Simulation summary

crystal	space group	case	method	G/A (ballistic) across (001) [×10¹⁵ S/m²]	G/A (ballistic) across (100) [×10¹⁵ S/m²]	G/A (ballistic) across (110) [×10¹⁵ S/m²]	G/A (ballistic) across (101) [×10¹⁵ S/m²]	G/A (ballistic) across (111) [×10¹⁵ S/m²]
CaIr₂Ge₂	No. 139	relaxed using the r2SCAN functional	r2SCAN+SOC	0.455	0.354	0.333	0.370	0.344